Calculated properties

Ru thermal ALD on Ru(0001) with Ru(TMM)(CO)3 as the precursor and H2O as the co-reactant, doses: 10 Pa for 2 s then 100 Pa for 10 s, with 5 s purges, tmm: trimethylenemethane
functional: a mean-field microkinetic model on rev-vdW-DF2 (worse than guessing on published processes)
remark: this model missed its lab check; the model has no sink for the precursor's carbon, so any that stays limits growth; no sign that the precursor is stable; rests on which adsorbates are assumed to crowd each other; the precursor may go on decomposing, so the real window may end far lower; the film may be impure
ALD window upper limit (scan range 50–400 °C): 375 °C